[r2SCAN+rVV10] dimerized Si(100) (2×1) with a monolayer of Cl, one on each dimer atom, surface Si atom (bonded to Cl and 2 Si, and to S of the adsorbate; 1.9 Å below the adsorbate-free surface's top heavy atom; one of 2 alike) beside adsorbed atomic S, 0.85 nm⁻² coverage (remark: a bond of the surface opens): Si–Cl bond length = 2.04 Å, Si–Si bond length = 2.34 Å, length of the Si-S bond to the adsorbed species = 2.13 Å